Computed values

[PET-OMat-S (machine-learned potential)] ZrTaCN [R3m]: average volume per atom = 11.8 Å3/atom
[r²SCAN] carbon (C), two-dimensional (2D) nanosheet, two stacked monolayers, same orientation, carbon over hollow sites: calculated bandgap = 0.00 eV
[PET-OMat-S (machine-learned potential)] NbMoCr2Al2C2 [P3m1], 1/1 superlattice: compression modulus = 167 GPa
[rVV10] SnSb2Te4, two-dimensional (2D) nanosheet, 2L, θ = 180°, Te aligned over a deeper Te atom (remark: doubtful): ionization potential = 4.87 eV
[LDA] Sn4TeSeS6 [C2], 2 + 2 superlattice: electron band mass = 0.32 mₑ
[GGA-PBEsol] HfTiGe2 [Amm2]: average volume per atom = 17.0 Å3/atom
[GGA-PBEsol] In2AlGaAs4 [Pm], 2 + 2 superlattice: calculated bandgap = 0.22 eV
[r²SCAN+D3(BJ)] Bi2Se2Te, two-dimensional (2D) nanosheet, parallel bilayer, Se-on-Te stacking: ionization potential = 5.82 eV
[PBE+D3(BJ)] GaSe, sheet: calculated E_g (direct) = 2.148 eV
[PBE+D3(BJ)] silicon ditelluride (SiTe2), two-dimensional (2D) nanosheet, bilayer, 180° twist, Te on top of Si: DOS within ~0.2 eV of E_F = 0.469 states/eV per atom, interlayer binding energy of the bilayer = 0.392 J/m^2
[MS2] HgPbMg2Se4 [P3m1], 3 + 3 superlattice: E_form = -0.76 eV per atom
[GGA-PBEsol] Fe2Co2PdPtNi2 [Pmmm], 1 + 1 superlattice: net spin moment = 1.38 μB per atom
[GGA-PBEsol] Ga2Al2AsP2Sb [Pm]: average nearest-neighbor distance around Ga (CN = 4) = 2.460 Å
[HSE06] ordered Ba0.5Sr0.5TiO3 [Pmma], 2/2 superlattice: calculated bandgap = 3.22 eV; vs lab value: Ba0.5Sr0.5TiO3 (alloy, Pm-3m): optical gap 3.05 eV (film, spin-coated at 5500 rpm on Si, annealed at 850 C, Tauc plot from reflectance)
[GGA-PBE] Cu6PdRhN2 [P4/mmm], 2/2 superlattice (remark: doubtful): DOS within ~0.4 eV of E_F = 0.416 states/eV per atom
[GGA-PBEsol] rock-salt chromium nitride (remark: not the ground state): density = 6.600 g cm⁻³, average nearest-neighbor distance ⟨d_NN⟩ = 2.025 Å, a = 4.050 Å, average nearest-neighbor distance around Cr (CN = 6) = 2.025 Å; vs lab value: density 6.12 g/cm³ (fcc), a = 4.14 Å (X-ray diffraction)
[GGA-PBEsol] Au2Pd2In3Sn [Pmm2]: DOS within ~0.4 eV of E_F = 0.370 states/eV per atom
[HSE06@PBE] tungsten diselenide (WSe2), two-dimensional (2D) nanosheet, 180°-twisted bilayer with Se in the hollow position (remark: doubtful: the step to a band edge, which was taken from another method's bands, may not hold here): ionization potential = 5.24 eV
[EAM (force field)] Fe4CoNiPt2 [Pmmm], 1/1 superlattice: compression modulus = 168 GPa
[WC] AlAg [Pmma], 1/1 superlattice: DOS within ~0.4 eV of E_F = 0.267 states/eV per atom
[GGA-PBE] Hf2Zr2NbVN6 [P3m1], 2/2 superlattice: calculated bandgap = 0.00 eV
[vdW-DF-cx] ordered NiSi0.25Ge0.75 [Pm]: E_form = -0.33 eV per atom
[PBE+D3(BJ)] ZrSnSe2S2 [Cm], 1/1 superlattice: calculated bandgap = 0.00 eV
[GGA-PBE] Heusler Co2FeGe [Fm-3m]: average volume per atom = 11.8 Å3/atom
[LDA] Mn2CoNiSi2 [P-3m1], 2 + 2 superlattice: net spin moment = 0.70 μB per atom
[HSE03] Ge2SbScSe5, sheet: calculated bandgap = 0.93 eV
[LDA] vanadium disulfide (VS2), two-dimensional (2D) nanosheet, parallel bilayer, S-on-V stacking (remark: doubtful): E_vac − E_F = 6.30 eV
[rev-vdW-DF2] WSeTe, two-dimensional (2D) nanosheet: calculated E_g (direct) = 1.484 eV
[MS2] ordered TaWGe0.5Si3.5 [Imm2], 1/1 superlattice (remark: doubtful: it includes the strain energy of another functional's geometry): E_form = -0.22 eV per atom
[GW (G0W0@PBEsol)] ordered CuIn0.5Ga0.5O2 [P-3m1], 1/1 superlattice: calculated bandgap = 1.41 eV
[GGA-PBE] ordered Hf0.5Zr0.5WN2 [P-6m2], 2/2 superlattice: DOS within ~0.4 eV of E_F = 0.190 states/eV per atom
[optB88-vdW] BaAuBi [P63/mmc]: E_form = -0.86 eV per atom